formula & space group & system & functional & ionization energy [eV] \\
\hline
SeO2 & P212121 & (001) surface, ending in O over Se, from the bulk band edges & r2SCAN+rVV10 & 8.6 \\
(11$\bar{1}$)-oriented AsGe$_2$P$_3$Zn$_2$ surface & C2, no. 5 & outermost layer ZnGeAsP, subsurface ZnGeP$_2$, from the bulk band edges & hybrid DFT (HSE06) & 5.6 \\
(011)-oriented Rb$_2$C$_6$O$_4$Br$_2$·2H$_2$O surface & P2$_1$/c, no. 14 & outermost layer H, subsurface Rb, from the bulk band edges & hybrid DFT (HSE06) & 4.9 \\
(110)-oriented beta-O$_2$Pt surface & Pnnm, no. 58 & outermost layer O, subsurface O and 2 Pt, from the bulk band edges & hybrid DFT (HSE06) & 8.5 \\
Y2SiO4S & Pbcm & (010) surface, ending in Y over 2 O, from the bulk band edges & DFT (r2SCAN) & 4.5 \\
(101)-oriented Bi$_2$O$_2$S surface & I4/mmm, no. 139 & outermost layer Bi, subsurface O, from the bulk band edges & DFT (r2SCAN) & 4.5 \\
Ga4SbAs3 & P-43m & (210) surface, ending in half a plane of SbAs over Ga, from the bulk band edges & r2SCAN+rVV10 & 5.0 \\
(110)-oriented beta-NaFeO2-type MgN$_2$Si surface & - & outermost layer MgN, subsurface Mg, from the bulk band edges & hybrid DFT (HSE06) & 5.6 \\
(001)-oriented AlCu$_2$GaS$_2$Se$_2$ surface & C2, no. 5 & outermost layer CuAlS$_2$, subsurface CuGaSe$_2$, from the bulk band edges & DFT (r2SCAN) & 5.4 \\
SrAl2O4 & P21 & (001) surface, ending in O over Al, from the bulk band edges & hybrid DFT (HSE06) & 8.5 \\
(10$\bar{1}$0)-oriented PbSe surface & P6$_3$mc, no. 186 & outermost layer Se, subsurface 2 Pb, from the bulk band edges & hybrid DFT (HSE06) & 4.7 \\
(011)-oriented B$_3$Ge surface & Imma, no. 74 & outermost layer 2 B, subsurface B3Ge, from the bulk band edges & DFT (r2SCAN) & 6.2 \\
(11$\bar{2}$0)-oriented CrF$_3$ surface & R$\bar{3}$c, no. 167 & outermost layer 2 F, subsurface F, from the bulk band edges & hybrid DFT (HSE06) & 10.2 \\
(110)-oriented bixbyite O$_3$Y$_2$ surface & - & outermost layer YO$_3$, subsurface 2 Y, 3 O, Y, YO$_2$, O, 2 Y, O, YO$_2$, Y, 3 O, 2 Y, YO$_3$ and YO$_2$, from the bulk band edges & DFT (r2SCAN) & 5.1 \\
(110)-oriented Ba$_3$S$_5$Ti surface & I4/mcm, no. 140 & outermost layer Ba$_2$S$_2$, subsurface Ba, from the bulk band edges & hybrid DFT (HSE06) & 5.0 \\
(10$\bar{1}$7)-oriented ilmenite-type MnO$_3$Zn surface & - & outermost layer O, subsurface ZnO and Mn, from the bulk band edges & hybrid DFT (HSE06) & 8.0 \\